bare ruthenium(0001), bis(ethylcyclopentadienyl)ruthenium adsorbed on a full inhibitor layer of butanethiol (bound by BuSH → C4H9S* + ½ H2; 5.7 per nm²), 1.57 nm² cell, gas at 10 Pa / transition-state theory on rev-vdW-DF2//r2SCAN+rVV10 (remark: not checked against measurements; with estimated vibrations) / log10 of the equilibrium fractional coverage by the intact molecule, ignoring reactions (250 °C): -10.5
loss of a neutral In atom on electron ionization of gaseous In(NCO) to leave NCO⁺ and 2 free electrons / B2GP-PLYP-D3(BJ)//ωB97X-D3(BJ) (remark: not checked against measurements) / thermochemical threshold energy at 0 K: 16.04 eV
the gas-phase dissociative ionization e⁻ + Hf(GeH3)Cl3 → HfCl3 + GeH3⁺ + 2 e⁻ / ωB97M-V//ωB97X-D3(BJ) (remark: not checked against measurements) / thermochemical threshold energy at 0 K: 10.51 eV
oxygen-deficient B-doped rutile TiO2 (2 Ti-site B and 1 O vacancy in 16 f.u.), lowest arrangement found, stress-free, space group P1, the ideal rutile cell's axes a ≤ b, single domain at 0 K and fixed strain / r2SCAN+rVV10 with PBEsol's Born charges and ε∞ (remark: this method missed its lab check; the cell is polar, so this may be a frozen ferroelectric's response; undoped rutile TiO2 comes out much too soft) / lowest principal static permittivity: 65.5 / middle principal static permittivity: 83.8 / highest principal static permittivity: 87.9
breaking of the Si-N bond in a cluster model of SiCN, Si(NH2)3-NHCH3, on reaction with OH⁻ in the aqueous phase, 3 further explicit waters, etchant at 1 mol/L, associative path / LC-ωPBE-D3(BJ)/SMD//B3LYP-D4 (remark: this method missed its lab check; in ωB97M-V/SMD it lies below a neighboring minimum, so is no barrier from that side) / Gibbs energy of the second transition state relative to the separated reactants (H transfer, 25 °C): 47.1 kJ/mol / Gibbs energy of the third transition state relative to the separated reactants (Si-N breaks, 25 °C): 27.0 kJ/mol
wurtzite gallium nitride (P63mc, #186), F substituting for N (FN) / hybrid DFT (HSE06) / distance from the F atom to its nearest neighbour, Ga (charge +2): 2.18 Å / displacement of the F atom from the lattice site (charge +2): 0.02 Å / distance from the F atom to its nearest neighbour, Ga (charge 0): 1.93 Å / displacement of the F atom from the lattice site (charge 0): 1.12 Å
isolated system of one neutral vanadium atom and one neutral zirconium atom, lowest electronic state found, the interaction energy over the bare nuclei's repulsion / scalar-relativistic r2SCAN (remark: not checked against measurements; r2SCAN's free V atom has a configuration that isn't the lowest in CCSD(T); r2SCAN's free Zr atom has a configuration that isn't the lowest in CCSD(T)) / screening function (0.9 Å apart): 0.0121 / screening function (1 Å apart): 0.00815 / screening function (1.1 Å apart): 0.00538 / screening function (1.2 Å apart): 0.00348 / screening function (1.3 Å apart): 0.00215 / screening function (1.4 Å apart): 0.00123
(3 NH2 + 1 NH3) per 4 top Al atoms on AlN(0001), reaction N-H* + MoO2Cl2 → N-MoO2Cl* + HCl, 1.00 nm² cell, gas at 10 Pa / transition-state theory on r2SCAN+rVV10 (remark: this method missed its lab check on sticking probabilities; a higher saddle may lie on the way; a lower path may exist; other bonds change too; the polar slab has an unscreened field; the saddle may be that of another motion) / log10 of the reaction probability per collision (250 °C): -5.4